Calculated properties

InGa2Sb3 in Cc, holes
functional: r2SCAN+SOC
remark: The undoped crystal's own electrons and holes change the coefficient by 10 μV/K or more up to 10¹⁸ per cm³ at 300 K, up to 10¹⁹ at 600 K and up to 10¹⁹ at 900 K, and the second set's often at heavier doping and lower temperature too. Those values, of which some even have their sign reversed, hang on the gap, and on giving electrons and holes the same relaxation time. r2SCAN usually makes a gap too narrow. HSE06 gives these bands a gap of 0.40 eV
thermopower at 600 K for a doping level of 1e+18 cm⁻³: -13 uV/K
thermopower at 600 K for a doping level of 1e+19 cm⁻³: 262 uV/K
thermopower at 600 K for a doping level of 1e+20 cm⁻³: 126 uV/K

CaSn3S4 in Pm
functional: r2SCAN+rVV10 and r2SCAN
remark: signs depend on the cell's orientation
piezoelectric modulus d31: 9.1 pC/N
piezoelectric modulus d32: -4.6 pC/N
piezoelectric modulus d33: -5.7 pC/N
piezoelectric modulus d35: 12.7 pC/N

Tm(SeO3)Cl in Pnma, at a temperature of 600 K
functional: DFT-r2SCAN
median phonon mean free path for heat conduction: 8.0 nm
v_median of heat-carrying phonons: 2.2 km/s
median relaxation time τ of the heat carriers: 3.0 ps

Ag2CdZn3Ga2S8 in P1
functional: DFT-r2SCAN
remark: signs depend on the cell's orientation
piezoelectric modulus d31: -0.2 pC/N
piezoelectric modulus d32: 0.3 pC/N
piezoelectric modulus d33: -0.1 pC/N
piezoelectric modulus d34: -2.5 pC/N
piezoelectric modulus d35: -5.7 pC/N
piezoelectric modulus d36: -0.3 pC/N